Calculations on the isolated neutral Xe–Re diatomic system (spin treatment: unrestricted, state: lowest found) with scalar-relativistic PBE0 (remark: unlike r2SCAN's) yield a net number of unpaired spins (1.4 Å apart) of 1. Calculations on an isolated pair of neutral Sc and Ti atoms (lowest electronic state found, spin-unrestricted) with scalar-relativistic r2SCAN yield a net number of unpaired spins (0.2 Å apart) of 1, a net number of unpaired spins (0.25 Å apart) of 1, a net number of unpaired spins (0.3 Å apart) of 1, a net number of unpaired spins (0.35 Å apart) of 1, a net number of unpaired spins (0.4 Å apart) of 1 and a net number of unpaired spins (0.45 Å apart) of 1. With scalar-relativistic MP2, we obtain for an isolated pair of neutral Cr and In atoms (lowest electronic state found, spin-unrestricted) (remark: less sure, as one determinant describes the pair poorly; unlike r2SCAN's) a net number of unpaired spins (1.3 Å apart) of 7. With scalar-relativistic r2SCAN, we obtain for an isolated pair of neutral Lu and W atoms (lowest electronic state found, spin-unrestricted) a net number of unpaired spins (0.4 Å apart) of 1, a net number of unpaired spins (0.45 Å apart) of 5, a net number of unpaired spins (0.5 Å apart) of 1, a net number of unpaired spins (0.6 Å apart) of 1, a net number of unpaired spins (0.7 Å apart) of 1 and a net number of unpaired spins (0.8 Å apart) of 1. Calculations on the isolated neutral Mo–Ba diatomic system (spin treatment: unrestricted, state: lowest found) with scalar-relativistic Hartree-Fock (remark: unlike r2SCAN's) yield a net number of unpaired spins (2.6 Å apart) of 6. Calculations on an isolated pair of neutral Na and V atoms (lowest electronic state found, spin-unrestricted) with scalar-relativistic CCSD(T) (remark: unlike r2SCAN's) yield a net number of unpaired spins (0.9 Å apart) of 0.00. Calculations on the isolated neutral Ar–Sr diatomic system (spin treatment: unrestricted, state: lowest found) with scalar-relativistic r2SCAN yield a net number of unpaired spins (2 Å apart) of 0.00, a net number of unpaired spins (2.2 Å apart) of 0.00, a net number of unpaired spins (2.4 Å apart) of 0.00, a net number of unpaired spins (2.6 Å apart) of 0.00, a net number of unpaired spins (2.8 Å apart) of 0.00 and a net number of unpaired spins (3 Å apart) of 0.00. With scalar-relativistic LDA, we obtain for an isolated pair of neutral As and Kr atoms (lowest electronic state found, spin-unrestricted) (remark: unlike r2SCAN's) a net number of unpaired spins (0.5 Å apart) of 1. With scalar-relativistic PBE0, we obtain for the isolated neutral Cu–Sb diatomic system (spin treatment: unrestricted, state: lowest found) (remark: unlike r2SCAN's) a net number of unpaired spins (0.4 Å apart) of 0.00. Calculations on the isolated neutral Si–Te diatomic system (spin treatment: unrestricted, state: lowest found) with scalar-relativistic r2SCAN yield a net number of unpaired spins (0.25 Å apart) of 0.00, a net number of unpaired spins (0.3 Å apart) of 0.00, a net number of unpaired spins (0.35 Å apart) of 0.00, a net number of unpaired spins (0.45 Å apart) of 4, a net number of unpaired spins (0.5 Å apart) of 2 and a net number of unpaired spins (0.6 Å apart) of 0.00. Calculations on the isolated neutral Be–Xe diatomic system (spin treatment: unrestricted, state: lowest found) with scalar-relativistic r2SCAN yield a net number of unpaired spins (0.9 Å apart) of 2, a net number of unpaired spins (1 Å apart) of 2, a net number of unpaired spins (1.1 Å apart) of 2, a net number of unpaired spins (1.2 Å apart) of 0.00, a net number of unpaired spins (1.3 Å apart) of 0.00 and a net number of unpaired spins (1.4 Å apart) of 0.00. With scalar-relativistic Hartree-Fock, we obtain for a neutral gas-phase Zr atom (lowest unrestricted SCF solution found) a net number of unpaired spins of 2. With scalar-relativistic r2SCAN, we obtain for the isolated neutral Ge–Sr diatomic system (spin treatment: unrestricted, state: lowest found) (remark: spin-contaminated, so the true ground state's may differ) a net number of unpaired spins (2.4 Å apart) of 2 and a net number of unpaired spins (2.6 Å apart) of 2. With scalar-relativistic PBE0, we obtain for the isolated neutral Sb–La diatomic system (spin treatment: unrestricted, state: lowest found) (remark: unlike r2SCAN's) a net number of unpaired spins (0.6 Å apart) of 4. Calculations on the isolated neutral N–Mo diatomic system (spin treatment: unrestricted, state: lowest found) with scalar-relativistic r2SCAN (remark: spin-contaminated, so the true ground state's may differ) yield a net number of unpaired spins (0.7 Å apart) of 1. With scalar-relativistic CCSD(T), we obtain for the isolated neutral V–Ga diatomic system (spin treatment: unrestricted, state: lowest found) (remark: unlike r2SCAN's) a net number of unpaired spins (1.6 Å apart) of 2. Calculations on the isolated neutral K–Pb diatomic system (spin treatment: unrestricted, state: lowest found) with scalar-relativistic r2SCAN yield a net number of unpaired spins (1.3 Å apart) of 1, a net number of unpaired spins (1.4 Å apart) of 1, a net number of unpaired spins (1.5 Å apart) of 1, a net number of unpaired spins (1.6 Å apart) of 1, a net number of unpaired spins (1.8 Å apart) of 1 and a net number of unpaired spins (2 Å apart) of 1. With scalar-relativistic ωB97M-V, we obtain for the isolated neutral I–Ta diatomic system (spin treatment: unrestricted, state: lowest found) (remark: unlike r2SCAN's) a net number of unpaired spins (2.4 Å apart) of 2. With scalar-relativistic r2SCAN, we obtain for the isolated neutral Mn–As diatomic system (spin treatment: unrestricted, state: lowest found) a net number of unpaired spins (1.3 Å apart) of 2, a net number of unpaired spins (1.4 Å apart) of 4, a net number of unpaired spins (1.5 Å apart) of 4 and a net number of unpaired spins (1.6 Å apart) of 4. Calculations on an isolated pair of neutral Os and Pt atoms (lowest electronic state found, spin-unrestricted) with scalar-relativistic r2SCAN yield a net number of unpaired spins (1.6 Å apart) of 0.00, a net number of unpaired spins (1.8 Å apart) of 4, a net number of unpaired spins (2 Å apart) of 4 and a net number of unpaired spins (2.2 Å apart) of 4. Calculations on an isolated pair of neutral Xe and Ta atoms (lowest electronic state found, spin-unrestricted) with scalar-relativistic LDA (remark: unlike r2SCAN's) yield a net number of unpaired spins (2.8 Å apart) of 3. Calculations on an isolated pair of neutral P and Sc atoms (lowest electronic state found, spin-unrestricted) with scalar-relativistic CCSD(T) (remark: less sure, as one determinant describes the pair poorly; unlike r2SCAN's) yield a net number of unpaired spins (1.3 Å apart) of 0.00. Calculations on the isolated neutral Ca–Br diatomic system (spin treatment: unrestricted, state: lowest found) with scalar-relativistic Hartree-Fock (remark: unlike r2SCAN's) yield a net number of unpaired spins (0.9 Å apart) of 3 and a net number of unpaired spins (1.2 Å apart) of 3. With scalar-relativistic LDA, we obtain for the isolated neutral Rh–Tl diatomic system (spin treatment: unrestricted, state: lowest found) (remark: unlike r2SCAN's) a net number of unpaired spins (1 Å apart) of 0.00, a net number of unpaired spins (1.2 Å apart) of 0.00, a net number of unpaired spins (2.2 Å apart) of 0.00 and a net number of unpaired spins (2.4 Å apart) of 0.00.